Compound & Symmetry & Method & Result & experiment \\
\hline
MgSb$_2$Te$_4$ & R$\bar{3}$m, No. 166 & r2SCAN meta-GGA & volumetric mass density 5.72 g/cc; energy relative to competing phases 22 meV per atom; E$_{coh}$ 2.64 eV per atom & - \\
Hg$_3$AgY$_2$ & Pmm2, No. 25 & r2SCAN+rVV10 & volumetric mass density 10.72 g/cc; E$_{coh}$ 2.84 eV per atom; electronic DOS g(E$_F$) 0.51 per eV per atom & - \\
CsCl-type BiTh & - & DFT (PBEsol) & volumetric mass density 12.48 g/cc; electronic DOS g(E$_F$) 1.19 per eV per atom & - \\
ZnMn$_3$N & Pm$\bar{3}$m, No. 221 & DFT (PBE) & volumetric mass density 7.22 g/cc; energy relative to competing phases -24 meV per atom; E$_{coh}$ 3.83 eV per atom; electronic DOS g(E$_F$) 0.57 per eV per atom & - \\
KNaSiF$_6$ (potassium sodium hexafluorosilicate) & P312, No. 149 & r2SCAN meta-GGA & volumetric mass density 2.50 g/cc; E$_{coh}$ 4.68 eV per atom & - \\
Ga$_3$Yb & Pm$\bar{3}$m, No. 221 & r2SCAN meta-GGA & volumetric mass density 8.63 g/cc; energy relative to competing phases 32 meV per atom; E$_{coh}$ 3.12 eV per atom; electronic DOS g(E$_F$) 0.37 per eV per atom & - \\
SnGd$_2$S$_2$Br$_4$ & P$\bar{3}$m1, No. 164 & r2SCAN+rVV10 & volumetric mass density 4.96 g/cc; energy relative to competing phases 79 meV per atom; E$_{coh}$ 4.42 eV per atom & - \\
CdGa6Al & Pm & r2SCAN+rVV10 & volumetric mass density 5.86 g/cc; energy relative to competing phases 62 meV per atom; E$_{coh}$ 2.85 eV per atom; electronic DOS g(E$_F$) 0.23 per eV per atom & - \\
HfGePo & P4/nmm, No. 129 & rev-vdW-DF2 & volumetric mass density 10.40 g/cc; energy relative to competing phases -12 meV per atom; electronic DOS g(E$_F$) 0.23 per eV per atom & - \\
HgBr & P-3m1 & r2SCAN+rVV10 & volumetric mass density 7.61 g/cc; energy relative to competing phases 73 meV per atom; E$_{coh}$ 1.53 eV per atom & HgBr (I4/mmm): density = 7.51 g/cm³ \\
AgS & P3$_2$, No. 145 & r2SCAN meta-GGA & volumetric mass density 5.44 g/cc; energy relative to competing phases 65 meV per atom; E$_{coh}$ 2.95 eV per atom & - \\
Sn$_3$S$_2$Br$_2$ & C2/m, No. 12 & r2SCAN+rVV10 & volumetric mass density 4.86 g/cc; energy relative to competing phases 40 meV per atom; E$_{coh}$ 3.40 eV per atom & - \\
YCuO3 & P63/mmc & r2SCAN+rVV10 & volumetric mass density 5.50 g/cc; energy relative to competing phases 86 meV per atom; E$_{coh}$ 5.68 eV per atom; electronic DOS g(E$_F$) 0.15 per eV per atom & - \\
PtNiSi$_2$Se$_2$ & Pm, No. 6 & r2SCAN+rVV10 & volumetric mass density 7.68 g/cc; E$_{coh}$ 4.86 eV per atom; electronic DOS g(E$_F$) 0.059 per eV per atom & - \\
cubic BaTiO3 & Pm-3m & r2SCAN+rVV10 & volumetric mass density 6.13 g/cc; energy relative to competing phases 5 meV per atom; E$_{coh}$ 6.62 eV per atom & density = 6.02 g/cm³ (cubic) \\
ZnBa$_2$I$_2$Cl$_4$ & Fmm2, No. 42 & r2SCAN+rVV10 & volumetric mass density 4.25 g/cc; energy relative to competing phases 178 meV per atom; E$_{coh}$ 3.65 eV per atom & - \\
TlCuSe & P4/nmm & r2SCAN+rVV10 & volumetric mass density 8.61 g/cc; energy relative to competing phases 26 meV per atom; E$_{coh}$ 3.35 eV per atom & - \\
HgSeO₂F & P1̄ & r2SCAN+rVV10 & volumetric mass density 6.35 g/cc; energy relative to competing phases 37 meV per atom; E$_{coh}$ 2.97 eV per atom & - \\
PdCs$_2$Cl$_5$ & P4/mmm, No. 123 & r2SCAN+rVV10 & volumetric mass density 3.58 g/cc; E$_{coh}$ 3.18 eV per atom; electronic DOS g(E$_F$) 0.065 per eV per atom & - \\
TaInS$_2$ & P$\bar{6}$m2, No. 187 & r2SCAN meta-GGA & volumetric mass density 7.13 g/cc; energy relative to competing phases -25 meV per atom; electronic DOS g(E$_F$) 0.34 per eV per atom & - \\
Ti$_2$LiH$_5$ & P3m1, No. 156 & DFT (PBE) & volumetric mass density 2.78 g/cc; energy relative to competing phases 73 meV per atom; E$_{coh}$ 3.34 eV per atom; electronic DOS g(E$_F$) 0.27 per eV per atom & - \\
NaSn2As2 & R-3m & r2SCAN meta-GGA & volumetric mass density 5.25 g/cc; energy relative to competing phases -12 meV per atom; E$_{coh}$ 2.98 eV per atom; electronic DOS g(E$_F$) 0.30 per eV per atom & - \\
Li5CuI3Br3 & P31m & r2SCAN+D4 & volumetric mass density 3.59 g/cc; energy relative to competing phases 30 meV per atom & - \\
HfNaCsF$_6$ & P6$_3$mc, No. 186 & r2SCAN+rVV10 & volumetric mass density 4.22 g/cc; energy relative to competing phases 72 meV per atom; E$_{coh}$ 5.20 eV per atom & - \\